Computed values

| compound | symmetry | functional | elastic constant C46 [GPa] |
|---|---|---|---|
| Zn3AsP | P2_1/m | r²SCAN | 11.7 |